c-Si, Al_Si–Ga_Si pair, lowest-energy configuration for each charge state | r2SCAN | min eig(P_ij), elastic dipole tensor, q = -1, E_F − E_VBM = 0 (positive for expansion): 0.3 eV | middle principal elastic dipole moment at charge -1, Fermi level at VBM (sign convention: positive expands the crystal): 7.5 eV | elastic dipole tensor, max. principal value (q = -1, E_F at VBM, > 0 for expansion): 7.5 eV
4H-SiC (P6_3mc), F_i–F_i pair, lowest-energy configuration for each charge state | HSE06 (remark: not checked against measurements) | minimum principal component of the elastic dipole tensor for q = 0 (positive = expansive): 13.9 eV | middle principal value of the elastic dipole tensor P_ij at q = 0 (positive = expands the crystal): 18.0 eV | elastic dipole tensor, max. principal value (q = 0, > 0 for expansion): 41.3 eV
HfZrO4 (Pc), Ti_Hf–H_i pair, alloy with ordered site occupancies, energetically preferred defect structure taken separately for each charge | DD-r2SCAN (remark: the supercell may bias an open shell's anisotropy; not checked against measurements) | minimum principal component of the elastic dipole tensor for q = 0 (positive = expansive): -3.6 eV | middle principal value of the elastic dipole tensor P_ij at q = 0 (positive = expands the crystal): -0.3 eV | elastic dipole tensor, max. principal value (q = 0, > 0 for expansion): 2.4 eV
rock-salt MgO, Cl_O–V_O pair, in the most stable geometry along its diffusion pathway | HSE06 (remark: a rival form or path lies close; not checked against measurements) | min eig(P_ij), elastic dipole tensor, q = +3, E_F − E_VBM = 0 (positive for expansion): 22.5 eV | middle principal elastic dipole moment at charge +3, Fermi level at VBM (sign convention: positive expands the crystal): 23.2 eV | elastic dipole tensor, max. principal value (q = +3, E_F at VBM, > 0 for expansion): 26.3 eV
β-Si3N4 (P63/m), Si on N's site, in its lowest form at each charge | HSE06 (remark: not checked against measurements) | min eig(P_ij), elastic dipole tensor, q = -1, E_F − E_VBM = 0 (positive for expansion): 3.7 eV | middle principal elastic dipole moment at charge -1, Fermi level at VBM (sign convention: positive expands the crystal): 23.2 eV | elastic dipole tensor, max. principal value (q = -1, E_F at VBM, > 0 for expansion): 30.6 eV
zinc-blende SiGe, point defect Co_Si, alloy with ordered site occupancies, energetically preferred defect structure taken separately for each charge | r2SCAN (remark: not checked against measurements) | min eig(P_ij), elastic dipole tensor, q = -1, E_F − E_VBM = 0 (positive for expansion): -6.0 eV | middle principal elastic dipole moment at charge -1, Fermi level at VBM (sign convention: positive expands the crystal): 0.7 eV | elastic dipole tensor, max. principal value (q = -1, E_F at VBM, > 0 for expansion): 0.7 eV
alpha-Al2O3 (R-3c), F on O's site next to a vacancy of Al, in its lowest form at each charge | HSE06 (remark: the supercell may bias an open shell's anisotropy; not checked against measurements) | min eig(P_ij), elastic dipole tensor, q = -1, E_F − E_VBM = 0 (positive for expansion): 3.0 eV | middle principal elastic dipole moment at charge -1, Fermi level at VBM (sign convention: positive expands the crystal): 7.6 eV | elastic dipole tensor, max. principal value (q = -1, E_F at VBM, > 0 for expansion): 8.6 eV
InGaZnO4 (P2/m), Si on Ga's site next to a vacancy of In, with its cations ordered, in its lowest form at each charge | HSE06 (remark: not checked against measurements) | min eig(P_ij), elastic dipole tensor, q = -2, E_F − E_VBM = 0 (positive for expansion): -5.5 eV | middle principal elastic dipole moment at charge -2, Fermi level at VBM (sign convention: positive expands the crystal): -4.4 eV | elastic dipole tensor, max. principal value (q = -2, E_F at VBM, > 0 for expansion): -0.7 eV
ferroelectric orthorhombic HfO2, point defect Zr_Hf, lowest-energy configuration for each charge state | r2SCAN (remark: the supercell may bias an open shell's anisotropy; not checked against measurements) | min eig(P_ij), elastic dipole tensor, q = -1, E_F − E_VBM = 0 (positive for expansion): 1.8 eV | middle principal elastic dipole moment at charge -1, Fermi level at VBM (sign convention: positive expands the crystal): 5.7 eV | elastic dipole tensor, max. principal value (q = -1, E_F at VBM, > 0 for expansion): 8.2 eV
C (Fd-3m), point defect H_i, lowest-energy configuration for each charge state | HSE06 | min eig(P_ij), elastic dipole tensor, q = +1, E_F − E_VBM = 0 (positive for expansion): 5.5 eV | middle principal elastic dipole moment at charge +1, Fermi level at VBM (sign convention: positive expands the crystal): 5.8 eV | elastic dipole tensor, max. principal value (q = +1, E_F at VBM, > 0 for expansion): 19.1 eV
wurtzite AlN (P63mc), Ge on Al's site next to interstitial H, in its lowest form at each charge | DD-r2SCAN (remark: the pair may not be bound; not checked against measurements) | min eig(P_ij), elastic dipole tensor, q = +2, E_F − E_VBM = 0 (positive for expansion): 0.8 eV | middle principal elastic dipole moment at charge +2, Fermi level at VBM (sign convention: positive expands the crystal): 0.8 eV | elastic dipole tensor, max. principal value (q = +2, E_F at VBM, > 0 for expansion): 21.3 eV
bixbyite In2O3 (Ia-3), point defect Bi_In, lowest-energy configuration for each charge state | DD-r2SCAN (remark: the supercell may bias an open shell's anisotropy; not checked against measurements) | min eig(P_ij), elastic dipole tensor, q = +1, E_F − E_VBM = 0 (positive for expansion): 6.5 eV | middle principal elastic dipole moment at charge +1, Fermi level at VBM (sign convention: positive expands the crystal): 7.1 eV | elastic dipole tensor, max. principal value (q = +1, E_F at VBM, > 0 for expansion): 7.4 eV